Calculated properties

According to DFT-PBEsol, ZrNi5 (Cmmm) (-0.8% uniaxial strain along [010]) (remark: without LO-TO splitting) has a top zone-centre optical mode of 267 1/cm. According to rev-vdW-DF2, Mg2SCl2 (R-3m) (remark: without LO-TO splitting) has a top zone-centre optical mode of 377 1/cm.